Simulation summary

BaZnP2O7 in C2, no. 5 by r2SCAN meta-GGA → formation energy from the elements -2.55 eV/atom